Simulation summary

Within r²SCAN+D3(BJ), C4H12P10S8 (space group P-1) (at 1 GPa) is found to have a lowest zone-centre optic mode frequency (negative when imaginary) of 54.42 1/cm.